Computed values

Q: What does r2SCAN ΔSCF on r2SCAN+rVV10 geometries give for an F atom (bonded to 4 Hf of the surface) of reacted NF3 (split into NO (with O from the slab, with no bond to the surface) and 3 × F (on Hf)) on amorphous HfO2 with 6.7 F atoms/nm² (coverage 0.84 per nm²) (remark: its lab check passed, but had no case like this; one small patch, and a learned potential made the glass; the surface is metastable, as it has a lower form; other products may be lower)?
A: The F 1s binding energy (referenced to the vacuum level of the adsorbate-free surface, calibrated to one measured line) is 691.27 eV.